Calculated properties

compound & space group & system & functional & result \\
\hline
Al6OsReU4 & P-3m1, no. 164 & +4.5% uniaxial strain along [0001], other dimensions held & r2SCAN meta-GGA & density of states within about 0.4 eV of the Fermi energy 0.873 states/eV per atom; spin polarization ratio near the Fermi energy 60.73 %; maximum local spin moment 2.435 μ_B \\
BiSnInAg3 & R3, no. 146 & - & HSE06 hybrid DFT & computed bandgap energy 0.00 eV \\